Simulation summary

We ran r²SCAN on r²SCAN+rVV10 geometries on an N atom (in C6H16HfN2; bonded to 2 C and Hf, and to Zr of the surface) of the adsorbed product of the step O-H* + O-Hf(NEtMe)3* → (O)2Hf(NEtMe)2* + HNEtMe (earlier: Hf(NEtMe)4 binds at O-H and loses NEtMe as HNEtMe) on hydroxylated monoclinic ZrO2(-111) surface (4.5 bridging OH/nm²) (at a coverage of 0.75/nm²) (remark: the product may have lower forms) and found that its ground-state QTAIM charge of N is -1.29 e, its QTAIM charge of N in the presence of the core hole, including the hole's charge is -1.21 e and its adsorbate's uptake of Bader electrons in response to core ionisation (overstates the charge transfer) is 0.25.

When the point defect Ge_{Si} in sinoite (disilicon dinitride oxide) (charge -2, atom: N with 2 Si at 1.68 Å and 1 Ge at 2.04 Å, 1.8 Å from the defect) is calculated with DFT (r2SCAN) (remark: metastable, as the same atoms form a lower defect), the N Bader charge q (ground state) is -2.15 e and the Δq_Bader(N) relative to the pristine bulk is 0.18 e.